Calculated properties

With LC-ωPBE-D3(BJ)/SMD//B3LYP-D4, we obtain for the reaction Si(OSiH3)2(OH)-OSiH3 + HF + HCl (aq, Si-O cleavage, SiO2 cluster model) (3 further explicit waters, etchant at 1 mol/L, its parts already together, associative path) (remark: this method missed its lab check) a Gibbs energy of the second intermediate relative to the separated reactants (adduct, 25 °C) of 56.4 kJ/mol and a Gibbs energy of the third transition state relative to the separated reactants (H transfer, 25 °C) of 52.8 kJ/mol.